{"compound": "AsBNP", "space_group": "P3m1", "method": "PBE+D4", "remark": "doubtful: the cell is unstable against strain in DFT", "C11 [GPa]": 102.0, "C12 [GPa]": 14.81, "C13 [GPa]": 59.18, "C33 [GPa]": 78.86, "C44 [GPa]": -55.42}
{"compound": "ReSSe", "space_group": "P6_3mc", "system": "under 3 GPa pressure", "method": "PBE+D3(BJ)", "density of states N(E) averaged over approximately E_F ± 0.2 eV [states/eV per atom]": 0.693}